- bilayer of GaSe-type GaInS2 (S-Ga-In-S from the bottom) on PtSe2 in AbC CbbC stacking, stacking sequence read from the bottom up, capital letters denote anions, lattice-matched by strain: HSE06-D3(BJ) on r²SCAN+rVV10 geometries (remark: not checked against measurements; sensitive to the layer spacing, which this method didn't relax) energy relative to AbC AccA stacking 137.06 meV per unit cell
- antiparallel bilayer of GaSe-type InS on SnSe2 midway between AbC AccA and AbC BaaB stacking, stacking sequence read from the bottom up, capital letters denote anions, lattice-matched by strain: r²SCAN+rVV10 (remark: not checked against measurements) energy relative to AbC AccA stacking 18.53 meV per unit cell, spacing of the atomic planes bounding the van der Waals gap 3.231 angstrom, electrostatic potential difference (vacuum above minus vacuum below) -2.8 mV
- bilayer of GaSe-type Ga2SSe (Se-Ga-Ga-S from the bottom) on SnS2 in AbC BaaB stacking, stacking sequence read from the bottom up, capital letters denote anions, lattice-matched by strain: rev-vdW-DF2 (remark: not checked against measurements; sensitive to the choice of valence shells) energy relative to AbC AccA stacking 8.72 meV per unit cell, spacing of the atomic planes bounding the van der Waals gap 3.121 angstrom
- a bilayer of GaSe-type GaInS2 (S-In-Ga-S from the bottom) on SnSe2 with its upper layer shifted 7/12 of the cell's long diagonal from AbC CbbC stacking, sites lettered from the bottom, anions in capitals, strained to a common lattice, AbC AccA is at 1/3: r²SCAN+rVV10 (remark: not checked against measurements) energy relative to AbC AccA stacking 12.94 meV per unit cell, spacing of the atomic planes bounding the van der Waals gap 3.218 angstrom, electrostatic potential difference (vacuum above minus vacuum below) 316.3 mV
- bilayer of GaSe-type Ga2SeTe (Te-Ga-Ga-Se from the bottom) on ZrSe2 in AbC BaaB stacking, stacking sequence read from the bottom up, capital letters denote anions, lattice-matched by strain: HSE06-D3(BJ) on r²SCAN+rVV10 geometries (remark: not checked against measurements; sensitive to the layer spacing, which this method didn't relax) energy relative to AbC AccA stacking 32.81 meV per unit cell